Computed values

Ag₆SnSO₈ (space group I4₁/amd, tetragonal), ε_biax = +1% in the (110) plane / GAM / volume 17.1 Å³/atom
Hg₅ZnS₄Te₂ (space group P3m1, trigonal) / Stillinger-Weber (force field) / volume 26.5 Å³/atom
ordered Cd₀.₁₂₅Hg₀.₃₇₅Zn₀.₅S (space group P3m1, trigonal) / r2SCAN / volume 22.6 Å³/atom
MgScTa (space group I4mm, tetragonal) / r2SCAN / volume 20.9 Å³/atom
GeAs4STe6 (space group P-3m1) / rev-vdW-DF2 / volume 26.8 Å³/atom
Y₉In₃O₂ (space group P-3m1, trigonal) / r2SCAN / volume 24.0 Å³/atom
Pd₅AuIn₄ (space group P4/mmm, tetragonal) / MACE-MPA-0 (machine-learned potential) / volume 17.7 Å³/atom
BaZrSe₃ (barium zirconium selenide) (space group I4/mcm, tetragonal) / PET-MAD-S 1.6 (machine-learned potential) / volume 28.5 Å³/atom
ordered In₀.₅Al₁.₅S₀.₅Te₂.₅ (space group Cm, monoclinic) / r2SCAN+rVV10 / volume 30.1 Å³/atom
CoPd4Ni2Cu (space group P4mm), +1% biaxial strain in the (001) plane / HSE06 (remark: doubtful: it relaxed to a cell whose proportions differ from the given one's by over 8%) / volume 13.7 Å³/atom
LaTlS₂ (space group P2/m, monoclinic), P2/m configuration, 67% heteroatomic pairs / MACE-MPA-0 (machine-learned potential) / volume 27.0 Å³/atom
ordered Zn₀.₄Cd₀.₆Se₀.₁S₀.₁Te₀.₈ (space group P1, triclinic), ε_biax = -0.5% in the (001) plane / r2SCAN / volume 30.6 Å³/atom